HSE06 on r2SCAN geometries predicts that an O atom (bonded to 1 In, 1 Ga and 2 Zn; 3.39 Å from the defect) at interstitial H (charge -1; as a hydroxyl; nearest metals Ga at 2.6 Å, In at 2.9 Å, In at 3.0 Å, Ga at 3.8 Å and Zn at 3.8 Å) in reduced-density amorphous InGaZnO4 (ρ = 4.75 g cm⁻³) (remark: such values missed their lab check; a learned potential made the glass; metals trap two of the electrons, and in HSE06 such forms are almost never as stable as charge +1) has a NQCC C_Q for ¹⁷O of 1.54 MHz.

LDA gives a superlattice of alternating rutile TiO2 and SnO2 layers in the (001) orientation (7 and 1 cation planes in turn, stress-free, space group Pmna, the ideal rutile cell's axes a ≤ b) (remark: the same calculation in PBEsol on the r2SCAN+rVV10 structure missed its lab check) an aa component of the electronic dielectric tensor of 6.89, a high-frequency dielectric constant along b of 6.89 and a clamped-ion dielectric constant in the c direction of 8.05.

LAK on r2SCAN geometries gives an O atom (bonded to 2 In, 1 Ga and 1 Zn at 1.98 to 2.18 Å) in amorphous In-Ga-Zn-O (In:Ga:Zn = 5:1:3) (pristine, quenched model 3) (remark: such values missed their lab check; a learned potential made the glass) a NQCC C_Q for ¹⁷O of 1.65 MHz.

transition-state theory on r2SCAN-D4//PBE0-D3(BJ) predicts that the gas-phase reaction SnMe4 + H2O → SnMe3(OH) + CH4 (remark: not checked against measurements; the barrier from the reactants' complex may be much higher) has a log10 of the rate per molecule in s⁻¹ at a co-reactant partial pressure of 100 Pa and 200 °C of -9.9, a log10 of the rate per molecule in s⁻¹ at a co-reactant partial pressure of 100 Pa and 300 °C of -7.5 and a log10 of the rate per molecule in s⁻¹ at a co-reactant partial pressure of 100 Pa and 400 °C of -5.8.

RPBE at r2SCAN's lattice predicts that a Cl–H defect pair (Cl_C–H_i) in 4H-SiC (4H polytype, charge 0, Cs symmetry, local vibrational mode: the 3rd highest of 3, a bend or wag of H across its bond to Si) has a harm. freq. of 1388 cm⁻¹.

r2SCAN+rVV10 gives polar orthorhombic (Pca2_1) HfO2, W on 6.25% of cation sites, compensating cation vacancies on 3.12% of cation sites (fully relaxed (zero stress), one Hf29W2O64 SQS realization, single ferroelectric domain, Voigt axes 1 ∥ long lattice vector and 3 ∥ P counted from fluorite) (remark: not checked against measurements) a piezoelectric strain coefficient d33 of -2.6 pm/V, a piezoelectric strain coefficient d31 of -5.1 pm/V, a piezoelectric strain coefficient d32 of -1.8 pm/V, a piezoelectric strain coefficient d15 of -3.6 pm/V, a piezoelectric strain coefficient d24 of 5.6 pm/V and a d33,f piezo coefficient of a clamped thin film (c-axis direction) of -4.58 pm/V.

r2SCAN on r2SCAN+rVV10 geometries gives a surface O atom (bonded to Ir, and to B of the adsorbate; 0.8 Å above the adsorbate-free surface's top heavy atom) beside intact adsorbed BCl3 on Ir(111)-(2×2) with 0.25 ML of O in fcc sites (0.98 nm⁻² coverage) (remark: partly dissociated, with a bond stretched by over 18%; a bond of the surface opens) an atoms-in-molecules (AIM) charge on O in the ground state of -1.30 e and a QTAIM charge of O in the presence of the core hole, including the hole's charge of -0.84 e.

LDA predicts that layered hexagonal Al0.67Sc0.33N doped with 16.7 cat% La, held flat (fully relaxed, single Al24Sc16La8N48 SQS) (remark: not checked against measurements) has a total energy difference with respect to the wurtzite phase of 112.3 meV per formula unit.

r2SCAN+rVV10 predicts that the ligand transfer F* + Zn(CH3)2 → CH3* + ZnF(CH3), which hands CH3 to a top Al atom (originally bonded to 3 O and 3 F) on F-terminated α-Al2O3(0001) (15.3 F/nm²) (in-plane supercell area: 1.37 nm2) has a Bader charge of the reacting Al at the TS of 2.58 e, a Bader charge of the reacting F at the TS of -0.89 e, a Bader charge of the reacting Zn at the TS of 1.01 e and a Bader charge of the reacting C at the TS of -0.82 e.

r2SCAN ΔSCF on r2SCAN+rVV10 geometries gives a C atom (bonded to 3 H and C) of intact adsorbed HexSH on surface-hydroxylated m-HfO2(-111) (2.3 OH_t and 2.3 OH_br per nm²) (0.76 nm⁻² coverage) (remark: its lab check passed, but had no case like this) a C 1s core ionization energy (relative to the vacuum level of the surface with no adsorbate, calibrated using one experimental peak) of 289.69 eV.

r2SCAN+rVV10 predicts that hafnium-doped wurtzite AlN (6.25% of the cation sites) with 2.08% compensating cation vacancies ((0001) thin film under -2% biaxial strain, one quasirandom Al44Hf3N48 supercell) has a mean Z* of Al normal to the c axis of 2.55 e, a mean Z*∥(Al), parallel to c of 2.69 e, a mean Z* of Hf normal to the c axis of 3.54 e, a mean Z*∥(Hf), parallel to c of 3.95 e, a mean Z* of N normal to the c axis of -2.56 e and a mean Z*∥(N), parallel to c of -2.71 e.

r2SCAN-D4/SMD//B3LYP-D4 with no outer waters gives the aqueous conversion of [TeO2(OH)2]²⁻ (seesaw, singlet) to [TeO3]²⁻ (trigonal pyramidal, singlet) (atom balance closed with H2O(liq)) (remark: not checked against measurements) a standard Gibbs energy change at 25 °C of -9.1 kJ/mol.